Computed values

Within ωB97M-V//ωB97X-D3(BJ), gaseous InHPh (name: hydrido(phenyl)indium) (remark: not checked against measurements) is found to have an adiabatic electron affinity (AEA) of 1.60 eV. gaseous COS (name: carbonyl sulfide) was studied in B2GP-PLYP-D3(BJ)//ωB97X-D3(BJ) (remark: not checked against measurements; the ion is at best metastable), where its adiabatic electron affinity (AEA) equals -0.09 eV and its first VDE of the corresponding monoanion equals 1.35 eV. Within B2GP-PLYP-D3(BJ)//ωB97X-D3(BJ), gaseous InMeF(dmp) (name: (3-dimethylaminopropyl)fluoro(methyl)indium) (remark: not checked against measurements; the ion is at best metastable; a dipole-bound anion wouldn't show in this basis) is found to have an electron affinity (adiabatic, anion rearranged) of -0.22 eV. Within ωB97M-V//ωB97X-D3(BJ), gaseous GeH(OH)3 (name: trihydroxygermane) (remark: not checked against measurements; the ion is at best metastable) is found to have an adiabatic electron affinity (AEA) of -0.29 eV and a first VDE of the corresponding monoanion of 1.57 eV. gaseous SnH3Et (name: ethyltrihydridotin) was studied in ωB97M-V//ωB97X-D3(BJ) (remark: not checked against measurements; the ion is at best metastable), where its adiabatic electron affinity (AEA) equals -0.60 eV and its first VDE of the corresponding monoanion equals 0.88 eV. Within ωB97M-V//ωB97X-D3(BJ), gaseous LaCl2(OH2) (name: aquadichlorolanthanum) (remark: not checked against measurements) is found to have an adiabatic electron affinity (AEA) of 0.99 eV. gaseous Zn(NH2)2 (name: diamidozinc) was studied in ωB97M-V//ωB97X-D3(BJ) (remark: not checked against measurements; the ion is at best metastable), where its adiabatic electron affinity (AEA) equals -0.30 eV and its first VDE of the corresponding monoanion equals 0.41 eV. Within CCSD(T)//ωB97X-D3(BJ), gaseous TaMe2 (name: dimethyltantalum) (remark: not checked against measurements; spin-contaminated; a ground state's spin is unsure) is found to have an adiabatic electron affinity (AEA) of 0.63 eV. Within PBE0-D3(BJ)//ωB97X-D3(BJ), gaseous SiH2(iPr) (name: dihydrido(isopropyl)silicon) (remark: this method's mean absolute error is over its lab check's limit) is found to have an adiabatic electron affinity (AEA) of 1.15 eV. Within r2SCAN-D4//ωB97X-D3(BJ), gaseous ZnS (name: zinc monosulfide) (remark: this method's mean absolute error is over its lab check's limit) is found to have an adiabatic electron affinity (AEA) of 2.49 eV. gaseous C5F7 (SMILES FC1=[C]C(F)(F)C(F)(F)C1(F)F) was studied in ωB97M-V//ωB97X-D3(BJ) (remark: not checked against measurements), where its adiabatic electron affinity (AEA) equals 3.53 eV. Within ωB97M-V//ωB97X-D3(BJ), gaseous C2H4Cl3Si2 (SMILES Cl[Si]1C[Si](Cl)(Cl)C1) (remark: not checked against measurements) is found to have an adiabatic electron affinity (AEA) of 2.46 eV. gaseous CF3NF2 (name: pentafluoromethylamine) was studied in PBE0-D3(BJ)//ωB97X-D3(BJ) (remark: not checked against measurements), where its AEA to a markedly elongated anion structure equals 1.70 eV and its VDE (pronounced bond lengthening in the anion) equals 4.39 eV. gaseous CH2FO (name: fluoromethoxy radical) was studied in CCSD(T)//ωB97X-D3(BJ), where its adiabatic electron affinity (AEA) equals 2.52 eV. Within r2SCAN-D4//ωB97X-D3(BJ), gaseous AuCl(PMe3) (name: chloro(trimethylphosphine)gold) (remark: not checked against measurements; the ion is at best metastable; a dipole-bound anion wouldn't show in this basis) is found to have an adiabatic electron affinity (anion is a weakly bound complex of fragments) of -0.64 eV. gaseous Mo (name: molybdenum atom) was studied in ωB97M-V//ωB97X-D3(BJ) (remark: not checked against measurements), where its adiabatic electron affinity (AEA) equals 0.62 eV. Within B2GP-PLYP-D3(BJ)//ωB97X-D3(BJ), gaseous SiCl2(NMe2)2 (name: dichlorobis(dimethylamino)silane) (remark: not checked against measurements; the ion is at best metastable; a dipole-bound anion wouldn't show in this basis) is found to have an adiabatic electron affinity (AEA) of -0.29 eV. gaseous Se(NH2)2 (name: diamidoselenium) was studied in ωB97M-V//ωB97X-D3(BJ) (remark: not checked against measurements; the ion is at best metastable; a dipole-bound anion wouldn't show in this basis), where its adiabatic electron affinity (AEA) equals -0.29 eV. Within r2SCAN-D4//ωB97X-D3(BJ), gaseous SeOCl2 (name: dichlorooxoselenium) (remark: this method's mean absolute error is over its lab check's limit) is found to have an adiabatic electron affinity (AEA) of 2.90 eV. Within CCSD(T)//ωB97X-D3(BJ), gaseous RuMeF (name: fluoro(methyl)ruthenium) (remark: not checked against measurements; a structure keeps a stray imaginary mode) is found to have an adiabatic electron affinity (AEA) of 1.84 eV and a first VDE of the corresponding monoanion of 1.88 eV. gaseous MnBr(CO)5 (name: bromopentacarbonylmanganese) was studied in ωB97M-V//ωB97X-D3(BJ) (remark: not checked against measurements), where its adiabatic electron affinity (AEA) equals 1.30 eV and its first VDE of the corresponding monoanion equals 2.16 eV. gaseous TeS2 (name: tellurium disulfide) was studied in ωB97M-V//ωB97X-D3(BJ), where its adiabatic electron affinity (AEA) equals 2.77 eV. gaseous GaS (name: gallium monosulfide) was studied in CCSD(T)//ωB97X-D3(BJ), where its adiabatic electron affinity (AEA) equals 2.76 eV. Within PBE0-D3(BJ)//ωB97X-D3(BJ), gaseous CF3OO (name: trifluoromethylperoxyl radical) (remark: this method's mean absolute error is over its lab check's limit) is found to have an adiabatic electron affinity (AEA) of 2.21 eV.